Calculated properties

Ba3Hf2O7 in I4/mmm
functional: LDA
low-frequency dielectric constant (at 0 K): 34.0

CdSnO3 (cadmium metastannate) in Pnma, #62
functional: r²SCAN+rVV10 with PBEsol's Born charges and ε∞
low-frequency dielectric constant (at 0 K): 24.9

anatase TiO2 in I41/amd
functional: r²SCAN+rVV10 with PBEsol's Born charges and ε∞
remark: this method missed its lab check
low-frequency dielectric constant (at 0 K): 47.7

Hf3Ca4O10 in P21/c, #14
functional: r²SCAN+rVV10 with PBEsol's Born charges and ε∞
remark: the Ruddlesden-Popper cell can't hold tilts that may lower it
low-frequency dielectric constant (at 0 K): 21.1

Ti4Sr5O13 in Ccce, #68
functional: LDA
remark: the same calculation in r2SCAN+rVV10 missed its lab check; functionals disagree over twofold along one direction; functionals disagree on whether it's polar; the soft mode is very sensitive to the pseudopotentials
low-frequency dielectric constant (at 0 K): 207.0

AgNbO3 (silver niobium oxide) in P21/c, #14
functional: r²SCAN+rVV10 with PBEsol's Born charges and ε∞
remark: this method missed its lab check
low-frequency dielectric constant (at 0 K): 67.4

orthorhombic CaHfO3 in Pnma
functional: LDA
low-frequency dielectric constant (at 0 K): 28.8

YAP (yttrium monoaluminate)
functional: LDA
low-frequency dielectric constant (at 0 K): 16.1

NdInO3 in Pnma
functional: PBEsol
low-frequency dielectric constant (at 0 K): 22.3

CaO (calcia)
functional: PBEsol
remark: this method missed its lab check
low-frequency dielectric constant (at 0 K): 15.7

gadolinium orthoaluminate perovskite in Pnma, #62
functional: PBEsol
low-frequency dielectric constant (at 0 K): 17.5

orthorhombic perovskite yttrium orthoscandate
functional: LDA
low-frequency dielectric constant (at 0 K): 25.3

rock-salt strontia in Fm-3m, #225
functional: LDA
remark: this method missed its lab check
low-frequency dielectric constant (at 0 K): 18.5

CdHfO3 (cadmium hafnate) in R3c, #161
functional: r²SCAN+rVV10 with PBEsol's Born charges and ε∞
remark: not checked against measurements
low-frequency dielectric constant (at 0 K): 24.4

perovskite lanthanum lutetium oxide
functional: r²SCAN+rVV10 with PBEsol's Born charges and ε∞
low-frequency dielectric constant (at 0 K): 29.1

lakargiite (calcium zirconium oxide)
functional: r²SCAN+rVV10 with PBEsol's Born charges and ε∞
low-frequency dielectric constant (at 0 K): 35.9

orthorhombic sodium tantalum oxide in Pnma, #62
functional: LDA
remark: the same calculation in r2SCAN+rVV10 missed its lab check; the soft mode is very sensitive to the pseudopotentials
low-frequency dielectric constant (at 0 K): 112.0

Hf3Sr4O10 in P21/c, #14
functional: r²SCAN+rVV10 with PBEsol's Born charges and ε∞
remark: the Ruddlesden-Popper cell can't hold tilts that may lower it
low-frequency dielectric constant (at 0 K): 25.0

HfBa2O4 in I4/mmm, #139
functional: r²SCAN+rVV10 with PBEsol's Born charges and ε∞
low-frequency dielectric constant (at 0 K): 27.1

Hf3Ba4O10 in I4/mmm, #139
functional: r²SCAN+rVV10 with PBEsol's Born charges and ε∞
low-frequency dielectric constant (at 0 K): 29.4